Computed values

HSE06 run on Sc4ZrNi2Bi [Fmmm], bismuth-site antimony (Sb_{Bi}), 1 out of 4 finished: substitution energy E_sub = -0.72 eV
HSE06 run on Zr3TaCr8 [Cm], zirconium-site molybdenum (Mo_{Zr}) (next to 12 Cr, 3 Ta and 1 Zr), 1 out of 9 (remark: doubtful: it includes the strain energy of another functional's geometry) finished: substitution energy E_sub = 0.44 eV
HSE06 run on Cr3Fe3GeAs2 [P31m], iron-site gold (Au_{Fe}), 1 out of 9 (remark: doubtful: it relaxed to a cell whose proportions differ from the given one's by over 8%) finished: substitution energy E_sub = -0.30 eV
PET-OMat-S (machine-learned potential) run on Sc5SbTe4 [I4/m], Se substituting for Te, 1 in 12 finished: substitution energy E_sub = -0.99 eV